Simulation summary

Compound  Space group  System  observed  Method  Result
lonsdaleite (C)  P6_3/mmc, #194  initial structure: lonsdaleite  C (diamond, Fd-3m): smallest direct gap = 7.35 eV  TM  computed smallest direct gap 5.070 eV
LuS2  C2/m, #12  -  -  HSE06  computed smallest direct gap 3.138 eV
NaSr2LaSe4  P2/m, #10  biaxially strained by -1.5% in the (001) plane, cell otherwise fixed  -  r²SCAN  computed smallest direct gap 1.827 eV
MgGa2SiN4  I-42m, #121  -  -  GLLB-SC  computed smallest direct gap 4.754 eV
Na3TeO4Cl  P-43m, #215  -  -  MVS  computed smallest direct gap 4.276 eV
CsNaHgS2  I-4m2, #119  -  -  mBEEF  computed smallest direct gap 1.447 eV
chalcopyrite CuGaSe2  I-42d  -  band gap = 1.68 eV (bulk)  HSE06  computed smallest direct gap 1.351 eV
KCaP  P-62m  -  -  PBEsol  computed smallest direct gap 0.526 eV
AgGaPH  P3m1, #156  -  -  HSE06  computed smallest direct gap 2.574 eV; hole mass (harmonic mean over directions) 0.296 m_e
HfPb2GeO8  Cmm2, #35  -  -  DSH  computed smallest direct gap 2.581 eV
SnPbSeTe  P6_3mc, #186  -  -  HSE06  computed smallest direct gap 1.199 eV
Cd5Hg3S8  P3m1  -  -  r2SCAN50  computed smallest direct gap 3.672 eV
Sc2GaN3  P21/m  -  -  WC  computed smallest direct gap 0.749 eV
CsRbS  R-3m, #166  -  -  DSH  computed smallest direct gap 4.557 eV
Ti2HgCl4  C2/m  at 2 GPa  -  HSE06  computed smallest direct gap 0.877 eV
Mg2SeTe  I-42d, #122  6 GPa  -  DD-RSH-CAM  computed smallest direct gap 4.036 eV